First-principles data

HSE06 hybrid DFT predicts that zirconium incorporated on the hafnium sublattice adjacent to zirconium incorporated on the hafnium sublattice in monoclinic HfO2 (charge -1, spin 1/2, about C1 symmetry, nucleus: Hf with 7 O at 2.03 to 2.25 Å, 3.35 Å from the atom with the most spin) (remark: hardly checked against measurements for such a metal; the isotropic part lacks core polarization) has a principal ¹⁷⁷Hf hyperfine value (smallest in size) of -4.80 MHz, a principal ¹⁷⁷Hf hyperfine value (middle in size) of -6.88 MHz and a principal ¹⁷⁷Hf hyperfine value (largest in size) of -7.59 MHz.